Simulation summary

With r2SCAN meta-GGA, we obtain for KIn(SeO3)2 [P-3] a formation energy of -1.26 eV/atom.

With r²SCAN+rVV10, we obtain for Ca2AcCu3O6 [P4/mmm] a formation energy of -2.16 eV/atom.

With r²SCAN+rVV10, we obtain for RhSi3SbAs2 [Cm] a formation energy of -0.26 eV/atom.

With DFT (PBEsol), we obtain for ZrNb3 [P4/nmm] a formation energy of 0.04 eV/atom.

Calculations on Th3CdC [Pm-3m] with r2SCAN meta-GGA yield a formation energy of -0.25 eV/atom.

With r2SCAN meta-GGA, we obtain for PtCdSb [F-43m] a formation energy of -0.41 eV/atom.

Calculations on Rb2KAu3As2 [R-3m] with r²SCAN+rVV10 yield a formation energy of -0.53 eV/atom.

Calculations on SnClF [Pnma] with r²SCAN+rVV10 yield a formation energy of -1.83 eV/atom.

With r2SCAN meta-GGA, we obtain for K2Na3InO4 [Pnnm] a formation energy of -1.55 eV/atom.

With r2SCAN meta-GGA, we obtain for NbPtGe [Pnma] a formation energy of -0.58 eV/atom.

With HSE06 hybrid DFT, we obtain for TlSbS2 [Cm] a formation energy of -0.30 eV/atom.

With r2SCAN meta-GGA, we obtain for ScRh2B2 [P31] a formation energy of -0.71 eV/atom.

With r²SCAN+D4, we obtain for NOF3 [R3m] a formation energy of -0.57 eV/atom.

Calculations on KIn(CO3)2 [R-3] with HSE06 hybrid DFT yield a formation energy of -1.66 eV/atom.

With DFT (PBE), we obtain for ThRuP [P63/mmc] a formation energy of -1.04 eV/atom.

With r²SCAN+rVV10, we obtain for NaBa4Sb3O [I4/mcm] a formation energy of -1.56 eV/atom.

Calculations on K3LiAu2P2 [C2/m] with r²SCAN+rVV10 yield a formation energy of -0.60 eV/atom.

With r2SCAN meta-GGA, we obtain for PbBr2O4 [Fddd] a formation energy of -0.16 eV/atom.

With r2SCAN meta-GGA, we obtain for LiBTe2 [I-42d] a formation energy of -0.27 eV/atom.

With r²SCAN+rVV10, we obtain for CaI2 [C2/m] a formation energy of -1.81 eV/atom. When CaI2 (P-3m1) is measured, the formation enthalpy is -535 kJ/mol (298 K).

Calculations on MgMnBr4 [R-3m] with r²SCAN+U+rVV10 yield a formation energy of -1.48 eV/atom.

With vdW-DF3-opt2, we obtain for NbTeSe [C2/m] a formation energy of -0.64 eV/atom.

With r²SCAN+rVV10, we obtain for BaCd2 [Imma] a formation energy of -0.37 eV/atom.

With DFT (PBEsol), we obtain for MgCdGa [F-43m] a formation energy of -0.06 eV/atom.

Calculations on OsPdP6 [C2/m] with r2SCAN meta-GGA yield a formation energy of -0.45 eV/atom.

With HSE06+D3, we obtain for Zn2P2S6 [C2/m] a formation energy of -0.53 eV/atom.

With r2SCAN meta-GGA, we obtain for ZnBe2WN4 [Pc] a formation energy of -0.77 eV/atom.

Calculations on RbB6 [Pm-3m] with r2SCAN meta-GGA yield a formation energy of -0.01 eV/atom.

With r²SCAN+rVV10, we obtain for RaAgO2 [Cmcm] a formation energy of -1.51 eV/atom.

Calculations on K2LiBP2 [Immm] with r²SCAN+rVV10 yield a formation energy of -0.47 eV/atom.

Calculations on RbLiZnS2 [I-4m2] with r2SCAN meta-GGA yield a formation energy of -1.32 eV/atom.

With r2SCAN meta-GGA, we obtain for K3BaMgSn [Cmcm] a formation energy of -0.30 eV/atom.